Calculated properties

## zinc-blende ZnS in No. 216, W at an interstitial site
DFT-HSE06 results
remark: a lower state may be missing; this method missed its lab check on levels
300 K emission peak width (FWHM) for capture of a VBM hole by the +1 charge state: 0.33 eV

## corundum (aluminium oxide), Zr–C defect pair (Zr_Al–C_Al), charge -1, spin 1/2, about C1 symmetry, nucleus: Zr with 7 O at 1.91 to 2.82 Å and 1 C at 2.24 Å, part of the defect, 2.24 Å from the atom with the most spin
r2SCAN on HSE06 geometries results
remark: this charge is never the stable one
CQ(⁹¹Zr): -63.0 MHz
site spin magnetisation (Voronoi-cell integration): 0.086 electrons

## NH2/H-terminated AlN(10-10) (one NH2 on each surface Al, one H on each surface N), band of the scissor of NH2 bonded to Al (the higher in wavenumber of 2 such; 2 modes per cell) at the reacting site after the step N-H* + N-Hf(NH2)3* → (N)2Hf(NH2)2* + NH3 (earlier: HfCl4 binds at N-H and loses Cl as HCl, then NH3 replaces the grafted group's Cl with NH2, releasing HCl (three times)), simulation cell of 0.9 nm²
DFT-PBEsol results
remark: not checked against measurements; the product may have lower forms; rough, from few k-points
integrated IR absorption intensity per cell, summed over both in-plane polarisations: 6.4 km/mol

## polar orthorhombic (Pca21) HfO2 with La on 6.25% of the cation sites and Ta on 6.25% of the cation sites, (001) thin film, in-plane biaxial strain 0%, one Hf28La2Ta2O64 quasirandom supercell, homogeneous ferroelectric switching along the Pbcm path in which O²⁻ penetrates the cation planes
r2SCAN+rVV10 results
remark: not checked against measurements
ferroelectric switching barrier: 154.3 meV per formula unit
energy difference between the reversed and initial states at fixed dopant positions: 0.4 meV per formula unit
spontaneous polarisation along c, taken as half the switched charge: 68.7 μC/cm2

## isolated In adatom on O-terminated TiN(111) (a full O monolayer in place of the next N layer)
RPBE results
remark: the same calculation in r2SCAN+rVV10 missed its lab check on metal adatoms; an idealized termination
energy of adsorption from the free atom (negative for stable adsorption): -2.187 eV

## 4H-silicon carbide, O–Ti defect pair (O_i–Ti_Si), most favourable atomic arrangement for each defect charge
DFT-r2SCAN results
remark: one charge would lose its carrier to a band; not checked against measurements
(0/1+) charge transition level above the VBM: -0.14 eV
dε(+1/0)/dP, referenced to the VBM: 4 meV/GPa
∂(E_CBM − ε(+1/0))/∂P: -2 meV/GPa

## antipolar orthorhombic (Pbca) HfO2 with Nd on 6.25% of the cation sites and compensating vacancies on 1.56% of the O sites, clamped to the polar phase's (001) plane at -2% biaxial strain, in its own lowest orientation, one quasi-random Hf30Nd2O63 cell
DFT (LDA) results
remark: not checked against measurements
energy referenced to the polar Pca21 film: -42.0 meV per formula unit

## bare Cu2O(111), surface Cu atom (bonded to H and O, and to Si of the adsorbate; 0.6 Å below the adsorbate-free surface's top heavy atom) beside reacted SiH4 (split into SiH3 (on Cu and O) and H (on Cu)), coverage 0.81 per nm²
r2SCAN on r2SCAN+rVV10 geometries results
remark: another termination may be more stable; the surface is metastable, as it has a lower form; includes a rearrangement of the slab; other products may be lower
Bader atomic charge q(Cu) in the electronic ground state: 0.40 e
Q_Bader of Cu (final state, incl. core-hole charge): 0.93 e

## (110)-oriented silicon with hydrogen surface termination outside the reaction site, band of the Si-H stretch of SiH bonded to three Si (the lower in wavenumber of 2 such; one mode per cell) at the reacting site after the step H2O(g) → OH* + H* (at two bonded surface atoms (bare Si and bare Si)), simulation cell of 1.3 nm²
r2SCAN+rVV10 results
remark: not checked against measurements; the product may have lower forms
per-cell infrared absorption intensity for light polarized normal to the surface: 18 km/mol

## out-diffusion of nitrogen at the (111) face of molybdenum, θ_N = 5.8 nm⁻² (3 atoms/cell), least-bound atom, IS: lowest minimum at depth 2.15–4.3 Å, FS: lowest subsurface minimum at depth ≤ 2.15 Å, rest of the adlayer still adsorbed
RPBE on rescaled rev-vdW-DF2 geometries results
remark: not checked against measurements
overall energy barrier without zero-point correction: 1.22 eV

## amorphous InZnO_x (In/Zn = 2/1), O atom (bonded to 4 In; 3.15 Å from the defect) at interstitial H (charge -1; as H on metal; nearest metals In at 1.8 Å, In at 2.0 Å, Zn at 2.9 Å, Zn at 3.1 Å and In at 3.4 Å)
DFT-r2SCAN results
remark: not checked against measurements; a learned potential made the glass; usually not the lowest form at this charge; without the cell's charged background, about 0.2 eV higher per unit of positive charge; with the core hole its sign may differ
initial-state ΔBE(O 1s) vs. the O mean in the defect-free film: -0.33 eV
initial-state contribution to the O 1s binding energy shift, referenced to the same atom with no defect present: -0.05 eV

## metallic rhodium in No. 225, cleavage through a sheet of Zr on Rh sites in the (111) plane, Zr areal density 4.0 nm⁻², i.e. 1 per 4 in-plane primitive cells, uncharged cell, interlayer spacing 2.19 Å at the cut
DFT-r2SCAN results
remark: r2SCAN probably overstates the clean faces' magnetism
energy per unit area to pull the two half-crystals rigidly apart by 2.2 Å: 4.215 J/m²
ideal work of separation (rigid, fully separated): 4.587 J/m²

## tmeda adsorbed on Co/Si-terminated CoSi2(110), tmeda: tetramethylethylenediamine
r2SCAN+rVV10//rev-vdW-DF2 results
remark: the same calculation in rev-vdW-DF2 missed its lab check on binding energies
adsorption free energy in the harmonic approximation at 200 °C and 10 Pa: -0.13 eV
adsorption free energy in the harmonic approximation at 300 °C and 10 Pa: 0.18 eV
adsorption free energy in the harmonic approximation at 400 °C and 10 Pa: 0.48 eV

## bare GaN(10-10) surface, ordered monolayer of the carboxylic acid C13H10O2 (R-COOH → RCOO* + H*, R = biphenyl-4-yl, H* on a surface anion), grafting density 2.43 molecules/nm², 2 per simulation cell
optB88-vdW on rev-vdW-DF2 geometries results
remark: not checked against measurements
monolayer formation energy per molecule from the uncoated substrate and the vapor (negative values favorable): -4.36 eV

## pre-reaction complex of the gas-phase protolysis Rh(OH)2Cl + H2O → Rh(OH)3 + HCl, S = 0
ωB97X-D3(BJ) results
S − S(separated reactants) at 298 K and 1 bar: -144.4 J/(mol K)
Hirshfeld group charge Q of the atoms originating from the first reactant: -0.14 e

## amorphous InZnO_x (In/Zn = 1/3), In atom (with a share of the trapped electrons; neighbours O at 2.13, 2.20, 2.22 and 2.29 Å; nearest metal In at 2.85 Å; 2.49 Å from the defect) at interstitial H (charge -1; as a hydroxyl; nearest metals Zn at 2.5 Å, In at 2.5 Å, Zn at 2.6 Å, In at 2.7 Å and Zn at 2.7 Å)
HSE06 ΔSCF on r2SCAN geometries results
remark: not checked against measurements; a learned potential made the glass; it may ionize in a larger cell; metals trap two of the electrons, and in HSE06 such forms are almost never as stable as charge +1; without the cell's charged background, about 0.2 eV higher per unit of positive charge
In 3d chemical shift in binding energy, referenced to the average of all In sites in the defect-free film: -0.55 eV